First-principles data

| Formula | System | Theory | Remark | Lower bound on log10 of the oxidized TiN:SiO2 uptake-rate ratio at 150 °C | Lower bound on log10 of the oxidized TiN:SiO2 uptake-rate ratio at 250 °C | Lower bound on log10 of the oxidized TiN:SiO2 uptake-rate ratio at 350 °C | Upper bound on log10(rox-TiN/r_SiO2) at 150 °C | Upper bound on log10(rox-TiN/r_SiO2) at 250 °C | Upper bound on log10(rox-TiN/r_SiO2) at 350 °C |
|---|---|---|---|---|---|---|---|---|---|
| TiN(111) with a monolayer of O occupying the next N sites and an H:O ratio of 1:3 in that layer, versus amorphous SiO2 with 4.1 OH per nm² | initial uptake of Mo(C6H6)2 with no inhibitor, precursor at 10 Pa | transition-state theory on optB88-vdW//r2SCAN+rVV10 (no better than guessing on published processes) | r2SCAN+rVV10 missed its lab check on sticking probabilities; first steps on ideal surfaces, not a film's selectivity; one patch of a glass that a learned potential made; the limits are for a further step that takes 1 s or no time; the slab has a lower form; this approach missed its lab check on selectivity; uptake on SiO2 may be too low; uptake on oxidised TiN may be too low | -10.9 | -8.9 | -7.4 | -7.5 | -3.2 | -0.3 |